[hybrid DFT (HSE06)] (112̄0)-oriented O3-type TiNaS₂ surface, 3.5 Å film: electron work function = 3.65 eV
[r2SCAN+rVV10] tetragonal In₅Ag (space group P4/mmm): calculated bandgap = 0.00 eV
[DFT (r2SCAN)] CuHg2AlS4 (space group I-4): K_0 = 71 GPa
[PET-MAD-S 1.6+D3(BJ) (machine-learned potential)] triclinic Y₆C₃Br₄Cl₂ (space group P1̄): atomic volume = 23.2 Å^3/atom
[DFT (PBEsol)] α-CaF₂, Nb on the Ca site, 7.69% Nb: calculated width of the largest electronic gap close to E_F = 6.222 eV [experiment: undoped CaF2 (fluorite, Fm-3m): band gap = 12.2 eV (low temperature)]
[DFT (PBEsol)] hexagonal Rh₆NbZr (space group P6₃/mmc), neutral vacant Nb site, 48-atom cell: electronic DOS in a window of about ±0.4 eV centered on the Fermi energy = 0.912 states/eV per atom
[r2SCAN+D3(BJ)] (100)-oriented tetragonal CuAg surface (space group P4/nmm), 8.5 Å film: electronic DOS in a window of about ±0.2 eV centered on the Fermi energy = 0.294 states/eV per atom
[hybrid DFT (HSE06)] tetragonal Pd₃Ti (space group I4/mmm): electronic DOS in a window of about ±0.2 eV centered on the Fermi energy = 0.299 states/eV per atom, average Fermi velocity = 5.527 10⁵ m/s
[r2SCAN+D3(BJ)] W3VS5Se3 (space group P3m1), neutral Se vacancy (site 1 of 3), 36-atom cell: electronic DOS in a window of about ±0.4 eV centered on the Fermi energy = 0.120 states/eV per atom, near-E_F spin polarization = -22.68 %, net spin magnetisation per cell = 1.006 Bohr magnetons, largest local spin magnetic moment μ_spin = 0.304 Bohr magnetons
[DFT (r2SCAN)] monoclinic Co₈RhIr₅ (space group C2): net spin moment = 1.23 μB/atom
[hybrid DFT (HSE06)] (010)-oriented monoclinic Mo₃Zr₂Ge₄ surface (space group P2₁/c), 10.2 Å film (remark: doubtful: it includes the strain energy of another functional's geometry): specific surface energy = 1.93 J/m2
[DFT (r2SCAN)] (001)-oriented orthorhombic Zn₂NI surface (space group Pnma), 11.8 Å film: E_vac − E_CBM = 4.04 eV
[DFT-LDA] (101̄0)-oriented hexagonal Ni₂YGe surface (space group P6₃/mmc), 7.0 Å film: electronic DOS in a window of about ±0.2 eV centered on the Fermi energy = 0.730 states/eV per atom
[r2SCAN+rVV10] FeIn2Se4 (space group I-42m), (101) surface, 10.3 Å film: E_vac − E_CBM = 4.90 eV
[DFT (r2SCAN)] (112̄0)-oriented hexagonal CuAuV₄C₂ surface (space group P6̄m2), 7.2 Å film: calculated bandgap = 0.00 eV
[B1WC] rhombohedral CaI₂ (space group R3̄m), Te on the I site, 1 in 24 (remark: doubtful: differences from other cells or methods may come from unequal k-meshes, smearings or other settings): largest local spin magnetic moment μ_spin = 0.522 Bohr magnetons